* Ru2PtAl3 in Cmmm: DFT (r2SCAN) calculated VBM–CBM gap 0.0 eV